DFT results

crystal & space group & case & method & remark & valence band maximum below the vacuum level [eV] \\
\hline
LiFeAl2O6 & C2/m & (010) surface, 8.4 Å film & HSE06 & not the ground state & 7.48 \\
tetragonal MgZn2Te3(100) slab & I-4m2 & thickness t = 4.4 Å & HISS & - & 6.35 \\
orthorhombic-II HfO2(010) slab & - & thickness t = 9.9 Å & r²SCAN+rVV10 & - & 7.44 \\
Ga2PAs & - & (110)-oriented film, thickness: approx. 10 Å & HSE06 & - & 5.19 \\
orthorhombic SnSiGe2(110) slab & Imm2 & 11.8-Å-thick slab passivated with hydrogen & TASK & - & 4.55 \\
LiZnCl3 & Cmc21 & sheet, 2 layers & LDA & - & 7.95 \\
trigonal AlAsSiS & P3m1 & 2D sheet, number of layers: 3 & r²SCAN+D4+SOC & doubtful & 5.92 \\
trigonal CaBi2O6(11-20) slab & P-31m & thickness t = 5.5 Å & HSE06 & - & 8.35 \\
CsLiPbSe2 & C2/m & (100) surface, 7.6 Å film & HSE03+SOC & - & 4.55 \\
tetragonal GeSi2(110) slab & I41/amd & 12.4-Å-thick slab passivated with hydrogen & PBEsol & - & 4.79 \\
Bi5SbSe3Te6 & - & 2D sheet & r2SCAN & doubtful & 5.67 \\
trigonal CsTlTe(11-20) slab & P3m1 & thickness t = 12.4 Å & PBEsol & - & 3.76 \\